First-principles data

When substitutional Al on the Sn site in SnHg3Se4 (I-42m) (1-in-4 replacement) is calculated with PET-MAD-S 1.6 (machine-learned potential), the substitution energy is -1.63 eV.

We ran DFT-r2SCAN on Te substituting for Br in CsGeBiBr6 (P312) (1 in 18) (remark: doubtful: it includes the strain energy of another functional's geometry) and found that its substitution energy is 2.16 eV.